Computed values

tetragonal GaHF₂ (I4mm)
functional: HSE06+D3
net magnetic moment: 0.00 μB per atom